Simulation summary

1. α-cristobalite SiO2(101) slab with Si-H coverage of 4.9/nm², O atom (in HO2; bonded to H and O) of reacted O2 (turned into HO2 (with H from the slab, on Si)), coverage 0.61 per nm²: PBEsol ΔSCF on r2SCAN+rVV10 geometries (remark: its lab check passed, but had no case like this; other products may be lower; less sure, as electrons probably drifted into a level that the hole pulls down) binding energy Eb of the oxygen 1s level with respect to the vacuum level of the surface without adsorbates (calibrated to one measured line) 539.71 eV, EB(O 1s) − EB(substrate O 1s) 2.01 eV
2. hydroxylated m-HfO2(-111) with terminal and bridging OH coverages of 2.3 and 2.3 nm⁻², surface O atom (bonded to 3 Hf, and to N of the adsorbate; 1.2 Å below the adsorbate-free surface's top heavy atom) beside intact adsorbed NH, coverage 0.76 per nm²: r2SCAN ΔSCF on r2SCAN+rVV10 geometries (remark: its lab check passed, but had no case like this) binding energy Eb of the oxygen 1s level with respect to the vacuum level of the surface without adsorbates (calibrated to one measured line) 537.15 eV, EB(O 1s) − EB(substrate O 1s) 1.95 eV, initial-state O 1s chemical shift referenced to the substrate signal 1.61 eV, final-state term of ΔEB(O 1s) relative to the substrate peak 0.34 eV